GGA-PBEsol gives a cadmium-on-indium substitution (site 3 of 4) in Y$_3$ScIn$_4$N$_8$ [Cm, no. 8] (1 in 8) a substitution energy of 1.45 eV. MS0 gives Ge substituting for In in In2Al3P5 [C2] (1 in 6) (remark: doubtful: it includes the strain energy of another functional's geometry) a substitution energy of 1.54 eV. r²SCAN gives a neutral tin vacancy (site 6 of 7) in Sn$_7$Ge$_9$ [P1, no. 1] (32-atom cell) a mean outward shift of the defect site's first shell of neighbours of -0.439 Å and a largest shift of a host atom of 0.553 Å. PBEsol+DMFT gives Mn substituting for Ti in ZrTi2V3C6 [C2/m] (1 in 4) a largest lasting moment of a d shell in the paramagnet of 1.827 μB and a largest instantaneous moment of a d shell of 2.497 μB. r²SCAN gives a phosphorus-on-arsenic substitution in ScPd$_4$As$_2$ [P4$_2$/mnm, no. 136] (1 in 8) a substitution energy of -0.63 eV. r²SCAN gives a (11-20) slab of BaPdGe$_2$ [R-3m, no. 166] (8.6 Å film) a surface energy of 0.70 J/m². r²SCAN predicts that a neutral phosphorus-on-indium antisite defect in RaIn$_2$P$_2$ [P6$_3$/mmc, no. 194] (30-atom cell) has a mean outward shift of the defect site's first shell of neighbours of -0.096 Å and a largest shift of a host atom of 0.181 Å. HSE predicts that a neutral boron vacancy (site 1 of 2) in InAl$_2$B$_2$As$_5$ [P1, no. 1] (30-atom cell) has a computed widest gap near the Fermi level of 0.496 eV and a computed gap between filled and empty levels of 0.000 eV. r²SCAN gives a (001) slab of Cu$_2$In [Cmcm, no. 63] (10.7 Å film) a work function of 4.54 eV. HSE predicts that a germanium-on-aluminum substitution (site 3 of 3) in In$_4$GaAl$_3$P$_8$ [Pm, no. 6] (1 in 6) has a computed gap between filled and empty levels of 0.000 eV. HSE gives a (110) slab of MgScRhZn [F-43m, no. 216] (6.8 Å film) a density of states within about 0.2 eV of the Fermi level of 0.595 states/eV per atom. PBEsol+DMFT predicts that Ni$_8$CrIn$_7$ [Cmmm, no. 65] (middle pair) has a largest lasting moment of a d shell in the paramagnet of 4.132 μB and a largest instantaneous moment of a d shell of 4.253 μB. MACE-MPA-0 (machine-learned potential) gives a neutral niobium vacancy in barium aluminum niobate (Ba$_2$AlNbO$_6$) [P4/mmm, no. 123] (40-atom cell, from the pure elements) a defect formation energy of 12.48 eV. r2SCAN+rVV10 gives MnFe$_2$PdNi$_2$ [P4/mmm, no. 123] an energy of formation of -0.14 eV per atom. HSE predicts that a lead-on-scandium substitution (site 2 of 4) in YSc$_4$InN$_6$ [Pm, no. 6] (1 in 16) has a computed widest gap near the Fermi level of 1.228 eV and a computed gap between filled and empty levels of 0.000 eV. GGA-PBEsol predicts that SnCd3S4 [I-42m] has a volume of 26.5 Å³ per atom. r²SCAN predicts that Pd7Ag6 [R-3m] has a lattice constant a of 5.225 Å and a lattice constant c of 27.46 Å. N12 gives a (010) slab of In$_4$AlP$_4$Sb [Imm2, no. 44] (8.4 Å film) an electron affinity of 3.65 eV. GGA-PBEsol gives Ni$_3$PtSi$_8$ [Pm-3m, no. 221] a bulk modulus of 156 GPa. PET-OMat-S (machine-learned potential) gives Fe substituting for Al (11-fold site) in δ-Al3Ni2 [P-3m1] (1 in 18) a substitution energy of 1.75 eV. LDA (VWN) gives a (100) slab of Ag$_8$Al$_3$ [C2/m, no. 12] (8.8 Å film) (remark: doubtful: it includes the strain energy of another functional's geometry) a surface energy of 1.43 J/m². r²SCAN predicts that Co3PtCu5 [Fmm2] has a net moment of 0.66 μB per atom. GGA-PBEsol predicts that the (311) surface of NbIr3 [Pm-3m] (4.7 Å film) has a density of states within about 0.2 eV of the Fermi level of 0.887 states/eV per atom. PET-MAD-S 1.6 (machine-learned potential) predicts that the (010) surface of Ba2Pt2In [C2/c] (9.3 Å film) has a surface energy of 0.81 J/m².